Calculated properties

| compound | symmetry | case | theory | remark | result |
|---|---|---|---|---|---|
| hcp Ru | P63/mmc | Cr on Ru's site next to a vacancy of Ru, in the lowest form on its migration path | DFT-PBEsol | a rival form or path lies close; this method missed its lab check | trace of the relaxation volume tensor -5.9 Å^3 |
| diamond cubic Si | Fd-3m | interstitial Li next to interstitial O, charge +1, Cs symmetry, local vibrational mode: the highest of 4 | DFT-r2SCAN | - | Δω_harm (¹⁶O → ¹⁸O at the defect O) -47.7 cm^-1 |
| one boron atom incorporated on the cobalt sublattice of CoAl at 4.1 Å below the Al/Co-terminated (110) face | - | - | r2SCAN+rVV10 on rescaled rev-vdW-DF2 geometries | the same calculation in rev-vdW-DF2 missed its lab check on pure metals; the slab may have a lower magnetic state; run without spin, though it may be magnetic | formation energy of substitutional B on the Co site relative to BH3(g) − 3/2 H2(g) and ferromagnetic Co(s) 2.01 eV |
| bare Mo(110) | - | dicarbonyl(methylcyclopentadienyl)(nitrosyl)molybdenum adsorbed on a full inhibitor layer of butanethiol (bound by BuSH → C4H9S* + ½ H2; 5.9 per nm²), less one molecule per cell,, 1.54 nm² cell | r2SCAN+rVV10 | not checked against measurements; it binds more strongly between the inhibitors | molecular adsorption energy (negative if bound) -0.61 eV |